Simulation summary

## C on Si's site with added H near the interface of SiO2 on 4H-SiC(11-20), 0.9 Å into the 4H-SiC from interface 1
DFT-HSE06 results
remark: one site in one model; a metastable level; its depth differs with its charge; this method missed its lab check
defect level (+1/0) above E$_{V}$ of 4H-SiC: 2.12 eV
defect level (0/-1) above E$_{V}$ of 4H-SiC: 1.39 eV